Calculated properties

r2SCAN meta-GGA predicts that the (111) surface of Ba2LuIrO6 (space group Fm-3m) (ending in half a plane of Lu over BaO3) has a surface energy σ of 1.58 J/m^2.